We ran GGA-PBEsol on In₆NP₅ [Pmm2] and found that its computed E_g is 0.00 eV.